DFT results

Compound	Case	Method	Remark	Result
Ta,N-codoped polar orthorhombic Hf₀.₅Zr₀.₅O₂ (Pca2₁) with Ta on 6.25% of cation sites and N on 3.12% of anion sites	stress-free, one Hf₁₅Zr₁₅Ta₂O₆₂N₂ SQS, homogeneous ferroelectric reversal, oxygen shifting across the cation planes via the Pbcm phase	HSE06 on r2SCAN+rVV10 geometries	-	calculated E_gap (at the transition state) 4.88 eV
a-InGaZnO (In:Ga:Zn = 4:2:3)	O atom (bonded to 2 In and 2 Zn; 2.64 Å from the defect) at an O vacancy holding one H (charge +1; as H on metal; the missing O was bonded to 2 In and 1 Zn; nearest metals In at 2.0 Å, Zn at 2.1 Å, In at 2.1 Å, Ga at 3.5 Å and In at 3.5 Å)	LAK on r2SCAN geometries	such values missed their lab check; a learned potential made the glass	¹⁷O C_Q 1.49 MHz